{"formula": "low-density a-InGaZnO₄ (ρ = 5.24 g/cm³)", "case": "Zn atom (bonded to 4 O at 1.92 to 2.09 Å), pristine, quenched model 3", "xc": "HSE06 on r2SCAN geometries", "remark": "such values missed their lab check; a learned potential made the glass", "nuclear quadrupole coupling constant C_Q of ⁶⁷Zn [MHz]": -22.0}